Simulation summary

When N on Ge's site next to Sn on Ge's site in diamond-cubic Ge (Fd-3m) (net spin 0 μB at charge +1 and 1 μB at charge 0) is calculated with r2SCAN (remark: depends on the cell's size; such energies were too low in their lab check), the vertical emission energy for radiative electron capture at charge state +1 is 0.31 eV, the optical ionization energy (vertical) for electron detrapping from charge 0 is 0.37 eV, the vertical emission energy for recombination of a valence band hole with the defect in charge state 0 is 0.08 eV and the vertical hole photoionization energy of the defect in charge state +1 is 0.13 eV.
When a C-for-O substitution complexed with a Sn-for-Hf substitution in monoclinic hafnium dioxide (on the O site with 3 Hf neighbours at a mean 2.08 Å, net spin 1 μB at charge +3 and 0 μB at charge +2) is calculated with HSE06 (remark: it has rearranged away from the named sites; one charge is never the lowest (negative U); the host also self-traps holes; such energies were too low in their lab check), the vertical emission energy for recombination of a valence band hole with the defect in charge state +2 is 0.95 eV and the vertical hole photoionization energy of the defect in charge state +3 is 3.55 eV.
We ran HSE06 on interstitial H in rutile TiO2 (P42/mnm) (net spin 0 μB at charge +1 and 1 μB at charge 0) (remark: depends on the cell's size; the host also self-traps holes; such energies were too low in their lab check) and found that its vertical emission energy for recombination of a valence band hole with the defect in charge state 0 is 2.18 eV.
We ran DD-r2SCAN on a N-for-O substitution complexed with a F interstitial in alpha-quartz silicon dioxide (net spin 1 μB at charge -1 and 0 μB at charge -2) (remark: it has rearranged away from the named sites; the pair isn't bound at some charges; such values missed their lab check) and found that its vertical emission energy for radiative electron capture at charge state -1 is 1.39 eV, its optical ionization energy (vertical) for electron detrapping from charge -2 is 5.60 eV, its vertical emission energy for recombination of a valence band hole with the defect in charge state -2 is 4.99 eV and its vertical hole photoionization energy of the defect in charge state -1 is 9.19 eV.
When a vacancy of O next to a vacancy of O in HfZrO4 (Pc) (on the O site with 2 Hf + 1 Zr neighbours at a mean 2.11 Å and the O site with 2 Hf + 2 Zr neighbours at a mean 2.19 Å, net spin 1 μB at charge +3 and 0 μB at charge +2, in a metastable form at charge +3) is calculated with DD-r2SCAN (remark: one charge is never the lowest (negative U); the pair isn't bound at some charges; such values missed their lab check), the vertical emission energy for radiative electron capture at charge state +3 is 1.36 eV and the optical ionization energy (vertical) for electron detrapping from charge +2 is 3.37 eV.
We ran DD-r2SCAN on a Co-for-Y substitution in cubic yttrium(III) oxide (Ia-3) (on the Y site with 6 O neighbours at a mean 2.28 Å, net spin 3 μB at charge -1 and 2 μB at charge -2, in a metastable form at charge -1) (remark: a lower electronic state was found; the host also self-traps holes; such values missed their lab check) and found that its vertical emission energy for recombination of a valence band hole with the defect in charge state -2 is 4.32 eV.
We ran DD-r2SCAN on C on La's site in hexagonal La2O3 (P-3m1) (net spin 3 μB at charge +4 and 2 μB at charge +3, in a metastable form at charge +3) (remark: it has rearranged away from the named sites; the same atoms are lower as another defect; the spin is unsure; such values missed their lab check) and found that its vertical emission energy for radiative electron capture at charge state +4 is 3.96 eV.
We ran r2SCAN on a Mo-for-Al substitution in AlN (aluminium nitride) (net spin 2 μB at charge +1 and 1 μB at charge 0) (remark: the spin is unsure; such energies were too low in their lab check) and found that its vertical emission energy for radiative electron capture at charge state +1 is 0.88 eV, its optical ionization energy (vertical) for electron detrapping from charge 0 is 2.31 eV, its vertical emission energy for recombination of a valence band hole with the defect in charge state 0 is 2.60 eV and its vertical hole photoionization energy of the defect in charge state +1 is 4.02 eV.
When a C-for-O substitution in baddeleyite (zirconium oxide) (on the O site with 4 Zr neighbours at a mean 2.21 Å, net spin 1 μB at charge +1 and 0 μB at charge 0, in a metastable form at charge +1) is calculated with r2SCAN (remark: one charge is never the lowest (negative U); such energies were too low in their lab check), the vertical emission energy for radiative electron capture at charge state +1 is 0.96 eV and the optical ionization energy (vertical) for electron detrapping from charge 0 is 3.16 eV.
When the Si vacancy in zircon (ZrSiO4) (net spin 1 μB at charge -1 and 0 μB at charge -2, in a metastable form at charge -1) is calculated with HSE06 (remark: one charge is never the lowest (negative U); such energies were too low in their lab check), the vertical emission energy for radiative electron capture at charge state -1 is 1.74 eV, the optical ionization energy (vertical) for electron detrapping from charge -2 is 5.27 eV, the vertical emission energy for recombination of a valence band hole with the defect in charge state -2 is 1.19 eV and the vertical hole photoionization energy of the defect in charge state -1 is 4.72 eV.
When a Bi-for-Al substitution in α-aluminium oxide (net spin 1 μB at charge +1 and 0 μB at charge 0) is calculated with HSE06 (remark: such energies were too low in their lab check), the vertical emission energy for radiative electron capture at charge state +1 is 4.10 eV, the optical ionization energy (vertical) for electron detrapping from charge 0 is 6.47 eV, the vertical emission energy for recombination of a valence band hole with the defect in charge state 0 is 1.65 eV and the vertical hole photoionization energy of the defect in charge state +1 is 4.02 eV.
When a Cu-for-Ge substitution in tetragonal germanium oxide (net spin 4 μB at charge +1 and 3 μB at charge 0) is calculated with HSE06 (remark: such energies were too low in their lab check), the vertical emission energy for radiative electron capture at charge state +1 is 2.60 eV and the vertical hole photoionization energy of the defect in charge state +1 is 1.17 eV.